First-principles data

Q: What does ωB97X-D3(BJ) give for the oxidative addition of CH$_3$CH$_2$I to Ir(hfac)(CO) in the gas phase, giving Ir(C$_2$H$_5$)(hfac)I(CO) (hfac: hexafluoroacetylacetonate)?
A: The Hirshfeld charge of the iridium atom in the product is 0.27 e.